Compound, Space group, Method, Remark, Alloy formation enthalpy from the P63/mmc parent compounds CaZnSi and CaCdSi [meV per atom]
Ca2ZnCdSi2, C2/m, r2SCAN+D4, doubtful: the cell and its end members may not have kept one structure, 8.614
Ca4ZnCd3Si4, Imm2, vdW-DF-C09, doubtful: it includes the strain energy of another functional's geometry, 8.887